Sr4Tl2N in No. 141 / r²SCAN / reflectance at 450 nm: 45 % / reflectance at 550 nm: 48 % / reflectance at 633 nm: 52 % / reflectance at 650 nm: 52 %
LaRh2Cu4 in No. 139 / r²SCAN / reflectance at 450 nm: 50 % / reflectance at 550 nm: 54 % / reflectance at 633 nm: 57 % / reflectance at 650 nm: 57 %